We ran PBEsol on HSE06 geometries on O on N's site next to interstitial H in h-BN (P63/mmc) (at the measured lattice, charge +1, spin 1/2, about Cs symmetry, nucleus: B with 3 N at 1.43 to 1.45 Å, 2.97 Å from the atom with the most spin, mean of 2 alike) and found that its isotropic ¹¹B hyperfine coupling a is -2.92 MHz, its axial ¹¹B hyperfine coupling b (A∥ = a + 2b) is -0.94 MHz, its quadrupole coupling eQVzz/h of ¹¹B is 3.39 MHz and its net spin on the atom (in its Voronoi cell) is 0.011 electrons.